DFT results

Q: What does r2SCAN meta-GGA give for an In atom (neighbours O at 2.08, 2.12, 2.13, 2.15 and 2.25 Å; nearest metal Zn at 2.95 Å; 6.61 Å from the defect) at an O vacancy holding one H (charge 0; as H on metal; the missing O was bonded to 1 In, 1 Ga and 1 Zn; nearest metals Zn at 1.8 Å, In at 2.4 Å, Ga at 2.8 Å, In at 3.2 Å and Zn at 3.4 Å) in InGaZnO4 in a low-density amorphous state at 5.53 g/cm³ (remark: not checked against measurements; a learned potential made the glass; it may ionize in a larger cell; this method's Ga and In couplings were 30 to 70% too small in two measured radicals; the isotropic part lacks core polarization; this form is never the stable one in HSE06)?
A: The isotropic ¹¹⁵In hyperfine coupling is 65.0 MHz, the principal ¹¹⁵In hyperfine value (smallest in size) is 64.7 MHz, the principal ¹¹⁵In hyperfine value (middle in size) is 64.9 MHz and the principal ¹¹⁵In hyperfine value (largest in size) is 65.2 MHz.